Simulation summary

B3LYP-D4/C-PCM run on intermediate in the aqueous oxidation of the Si-H bond of Si(SiH3)(CH3)(OH)-H (a cluster model of silicon with carbon) by peracetic acid, 3 further explicit waters, etchant at 1 mol/L, multistep oxidation; at this point: adduct finished: Si(central)–H(leaving) bond length = 1.491 Å
CCSD(T)//ωB97X-D3(BJ) run on the gas-phase dissociative ionization e⁻ + BF(NH3) → BF + NH3⁺ + 2 e⁻ (remark: not checked against measurements) finished: thermochemical reaction threshold ΔE(0 K) = 10.16 eV
r2SCAN+rVV10 on rescaled rev-vdW-DF2 geometries run on In_Al defect 4.3 Å beneath the Al/Rh-terminated (110) surface of RhAl (remark: the same calculation in rev-vdW-DF2 missed its lab check on pure metals) finished: E_form(In_Al) with respect to InH3(g) − 3/2 H2(g) and solid Al = -0.05 eV
rev-vdW-DF2 run on CCHCHCCHC adsorbed on Ru(0001) precovered with 9.8 O per nm², 1.02 nm² cell (remark: this method missed its lab check on clean surfaces) finished: E_form using CH4 gas and H2 gas as references = 7.61 eV, ΔE_ads relative to the clean surface (positive = weaker adsorption) = 2.36 eV
ωB97M-V/SMD//B3LYP-D4 run on aqueous reaction H2O2 + H12Si6 (SMILES [SiH2]1[SiH2][SiH2][SiH2][SiH2][SiH2]1) → H2O + H12OSi6 (SMILES O1[SiH2][SiH2][SiH2][SiH2][SiH2][SiH2]1), undissociated molecules at 1 mol/L in pure water, no explicit solvent (remark: checked against only a few measurements) finished: Gibbs free energy of reaction at 25 °C = -477.0 kJ mol⁻¹, ΔE_rxn (electronic) = -492.2 kJ mol⁻¹
rev-vdW-DF2 with HSE06 band edges run on HfZrO4 in Cmmm, As on Zr's site, with the pure elements as reservoirs (remark: not checked against measurements) finished: defect formation energy with E_F halfway between the VBM and CBM = 7.46 eV, favoured charge state with the Fermi energy at the middle of the band gap = -1 e
scalar-relativistic r2SCAN run on an isolated pair of neutral Cr and Sb atoms, lowest electronic state found, spin-unrestricted finished: expectation value of S² at a separation of 2.2 Å = 5.02, expectation value of S² at a separation of 2.4 Å = 5.34
PBEsol + Boltzmann transport with a constant mean free path run on Zr-Cu-Bi compound Zr5CuBi3 in P63/mcm, r2SCAN structure (remark: the same calculation in r2SCAN missed its lab check; so anisotropic that a polycrystal's value can lie far from the mean) finished: n_H(295 K) from the magnitude of the mean Hall coefficient = 4.75 ×10²² cm⁻³, μ_Hall/ℓ (T = 295 K, MFP ℓ in nm) = 0.543 cm2/V·s
HSE06-D3(BJ)//r2SCAN+rVV10 run on unpassivated, adsorbate-free Ge(001) surface, 2×1, reaction SiHCl3(g) → SiHCl2* + Cl* (dissociative adsorption; the two halves go to the two atoms of one dimer) at whichever two nearby dimer atoms give the lowest path (bare Ge and bare Ge), 2.56 nm² cell (remark: r2SCAN+rVV10 missed its lab check on barriers) finished: surface reaction barrier from the adsorbed reactant, E_act = 0.42 eV, transition-state energy relative to the separated reactants = -0.17 eV, activation energy for the back reaction = 1.67 eV, max(E_j − E_i) over all states i and later states j of the reaction path = 0.42 eV
r2SCAN-D4//ωB97X-D3(BJ) run on gas-phase DI channel e⁻ + GeHI2 → 2e⁻ + GeI2⁺ + H (remark: not checked against measurements) finished: thermochemical reaction threshold ΔE(0 K) = 10.39 eV
r²SCAN run on monoclinic (P21/c) ZrO2 with La on 12.5% of the cation sites, Si on 6.25% of the cation sites and compensating vacancies on 3.12% of the O sites, stress-free, one quasi-random Zr26La4Si2O62 cell (remark: not checked against measurements) finished: computed E_g (counting any defect levels) = 4.05 eV
r2SCAN+rVV10 run on H-passivated 4H-SiC(0001) with one H per top-layer Si atom, band of the rock of CH3 bonded to Si (the 2nd highest in wavenumber of 3 such; 2 modes per cell) at the reacting site after the step Si-H* + SiMe3(NMe2) → Si-SiMe3* + HNMe2, 1.0 nm² cell (remark: not checked against measurements; the product may have lower forms) finished: absolute IR intensity A per cell (E-field perpendicular to the surface) = 0.0 km/mol
r2SCAN+rVV10 run on glassy Si4O5N2, one Xe atom, at one cell's lowest site, centred 3.16 Å from the nearest atom of the undisturbed glass, closest contact Xe to O 3.22 Å, at rest (remark: a learned potential made the glass) finished: Bader charge on Xe = 0.04 e, greatest distance moved by any atom of the glass = 0.09 Å, strain energy stored in the glass = 0.04 eV
scalar-relativistic PBE0 run on neutral Cr atom interacting with a neutral Zn atom in vacuum, lowest electronic state found, head-on collision, by centre-of-mass energy (remark: not checked against measurements) finished: r_min(E = 1 eV) = 2.044 Å, r_min(E = 3 eV) = 1.828 Å, r_min(E = 10 eV) = 1.537 Å, r_min(E = 30 eV) = 1.260 Å, r_min(E = 100 eV) = 0.973 Å, r_min(E = 300 eV) = 0.735 Å
LDA run on polar orthorhombic (Pca21) ZrO2 with Lu on 6.25% of the cation sites and compensating vacancies on 1.56% of the O sites, (001) film at -2% biaxial strain, one quasi-random Zr30Lu2O63 cell (remark: not checked against measurements) finished: computed E_g (counting any defect levels) = 3.28 eV
optB88-vdW//rev-vdW-DF2 run on formation of Mo(NH2)(CO)3* and CO* from Mo(NH2)(CO)4* on the Mo/N-terminated (001) facet of β-phase Mo2N (remark: this method puts whole depositions too far uphill) finished: ΔE_rxn (species adsorbed separately) = -0.26 eV
HSE06 run on diamond cubic Si in Fd-3m, interstitial C, neutral (remark: rough, as its electronic state depends on the k-points) finished: nearest-neighbor C–Si distance = 1.73 Å, carbon–silicon separation for the 2nd to 3rd closest neighbouring silicon atoms = 1.81 Å
r²SCAN run on amorphous InGaZnO4 of low density (5.24 g/cm³), O atom (bonded to 3 In and 1 Zn; 3.85 Å from the defect) at interstitial H (charge -1; as a hydroxyl; nearest metals Ga at 2.3 Å, Zn at 2.6 Å, Ga at 2.7 Å, Ga at 3.0 Å and In at 3.6 Å) (remark: such values missed their lab check; a learned potential made the glass; metals trap two of the electrons, and in HSE06 such forms are almost never as stable as charge +1) finished: ¹⁷O NMR quadrupolar coupling parameter C_Q = 4.08 MHz, η (EFG) = 0.25
r2SCAN+rVV10 run on coherently strained Co film on clean W-terminated WC(0001) (remark: this method missed its lab check on wetting) finished: per-atom atomization energy of the first adsorbed monolayer, to free atoms and the bare substrate = 4.86 eV
HSE06 on r2SCAN geometries run on non-crystalline Ga2O3, O atom (bonded to 3 Ga; 3.80 Å from the defect) at interstitial H (charge -1; as a hydroxyl; nearest metals Ga at 2.4 Å, Ga at 2.5 Å, Ga at 2.5 Å, Ga at 2.6 Å and Ga at 2.9 Å) (remark: such values missed their lab check; a learned potential made the glass; metals trap two of the electrons, and in HSE06 such forms are almost never as stable as charge +1) finished: ¹⁷O NMR quadrupolar coupling parameter C_Q = 5.58 MHz
DD-PBE0 on HSE06 geometries run on beta-Si3N4, Si-site C, charge -1, spin 1/2, about C1 symmetry, nucleus: Si with 4 N at 1.72 to 1.74 Å, 2.52 Å from the atom with the most spin (remark: this charge is never the stable one) finished: Voronoi spin population of the atom = 0.034 electrons
HSE06 on r2SCAN geometries run on a-In-Ga-O (cation ratio In:Ga = 2:1), In atom (bonded to 5 O; 3.14 Å from the defect) at an O vacancy holding one H (charge +1; as H on metal; the missing O was bonded to 2 In and 1 Ga; nearest metals In at 1.9 Å, In at 2.1 Å, Ga at 2.6 Å, Ga at 3.1 Å and Ga at 3.3 Å) (remark: such values missed their lab check, which had only other elements; a learned potential made the glass) finished: ¹¹⁵In quadrupolar coupling constant C_Q = 326 MHz
PBEsol on HSE06 geometries run on quartz (SiO2) in P3221, Si-site Y, charge +1, spin 1, about C1 symmetry, nucleus: O with 2 Si at 1.61 Å, 5.17 Å from the atom with the most spin (remark: a lower, rearranged state exists) finished: isotropic hyperfine interaction with the oxygen-17 nucleus = -0.49 MHz, ¹⁷O dipolar hyperfine coupling T (A∥ = a_iso + 2T) = -8.79 MHz, eQV_zz/h at the ¹⁷O nucleus = -4.57 MHz, Voronoi spin population of the atom = 0.104 electrons
PBE0-D3(BJ)//ωB97X-D3(BJ) run on gas-phase dissociative ionization e⁻ + Si(NEtMe)(OMe)2 → Si(NEtMe)(OMe)⁺ + OCH3 + 2 e⁻ (remark: not checked against measurements) finished: thermochemical reaction threshold ΔE(0 K) = 10.45 eV
LAK on r2SCAN geometries run on amorphous In-Ga-Zn-O (In:Ga:Zn = 10:1:1), O atom (bonded to 4 In; 2.76 Å from the defect) at an O vacancy holding one H (charge +1; as H on metal; the missing O was bonded to 2 In, 1 Ga and 1 Zn; nearest metals In at 2.1 Å, Zn at 2.2 Å, In at 2.2 Å, Ga at 2.4 Å and In at 3.6 Å) (remark: such values missed their lab check; a learned potential made the glass) finished: ¹⁷O NMR quadrupolar coupling parameter C_Q = 2.54 MHz
RPBE on rescaled rev-vdW-DF2 geometries run on one substitutional gallium atom on the molybdenum sublattice 2.4 Å below the hexagonal MoSi2(10-11) surface terminated by silicon (remark: the same calculation in rev-vdW-DF2 missed its lab check on pure metals; metastable, as a structure with a displaced host atom lies lower) finished: E_form(Ga_Mo) with respect to GaH3(g) − 3/2 H2(g) and solid Mo = 1.93 eV, impurity segregation energy, E(this site) − E(same site type 4.6 Å deep) = -0.75 eV
HSE06 run on tetragonal BaTiO3 in P4mm, W on Ti's site (remark: the perfect host is probably unstable at 0 K; a further charge may be stable) finished: q_max (stable charge states) = 2 e, lowest thermodynamically stable charge state = 0.00 e
HSE06 run on a-HfO2/a-InGaZnO4 stack, Ga atom (bonded to 5 O at 1.84 to 2.03 Å; 1.0 Å into the amorphous InGaZnO4 from the interface) in a stack (remark: one small model of the interface) finished: q_IAO(Ga) in the ground state = 1.02 e
harmonic transition-state theory on RPBE//rev-vdW-DF2 run on the reaction Ru(dmbd)(CO)3* → Ru(dmbd)(CO)2* + CO* on Al-terminated RuAl(100), dmbd: 2,3-dimethylbutadiene (remark: the reactant is unbound in this method, so this means little) finished: log₁₀ of the forward rate constant k_f (s⁻¹) at 200 °C = 3.9, log₁₀ of the forward rate constant k_f (s⁻¹) at 300 °C = 5.4, log₁₀ of the forward rate constant k_f (s⁻¹) at 400 °C = 6.5
transition-state theory on HSE06-D3(BJ)//r2SCAN+rVV10 run on Cu2O(100) with 5.6 bridging OH per nm² (a model of copper's native oxide), bis(ethylcyclopentadienyl)ruthenium adsorbed on a full inhibitor layer of (dimethylamino)trimethylsilane (bound by SiMe3(NMe2) + H* → SiC3H9* + C2H7N; 2.8 per nm²), less one molecule per cell,, 1.43 nm² cell, gas at 10 Pa (remark: not checked against measurements; with estimated vibrations) finished: log10 of the equilibrium fractional coverage by the intact molecule at 250 °C, ignoring reactions = -5.9
r2SCAN+rVV10 run on Mo/o-Hf0.5Zr0.5O2/Mo stack in short circuit ((001)-oriented Pca2_1 film, (110)-oriented metal), 8 cation planes thick, ordered alloy, bcc Mo strained to fit the film, abrupt single-domain model, polarization counted from cubic fluorite, with 1 O added for each outermost cation at its top interface, polarized toward the top interface, planes counted from the interface that the polarization points away from (remark: not checked against measurements) finished: out-of-plane polar shift between the cation and anion sublattices at cation layer 8 = 0.27 Å
rev-vdW-DF2 run on gaseous Pb(acac)2, from the crystal with space group P21/c, 4 formula units per primitive cell finished: molecular dipole moment = 1.96 D, lowest harmonic frequency ω_min = 30 cm-1, average Pb–O bond length = 2.333 Å